Computed values

Crystal; Case; Method; Remark; Energy of the reversed state relative to the start, with the dopants left in place [meV per formula unit]; Spontaneous polarization (half the charge switched along c) [μC/cm²]
Pca2₁ HfO2 with 3.12% Ca on cation sites, compensated by vacancies on 1.56% of O sites; ε = +2% (biaxial), (111) film, Hf31CaO63 SQS supercell, uniform P reversal, spacer and polar layers trading places; DFT (LDA); not checked against measurements; 12.5; 48.7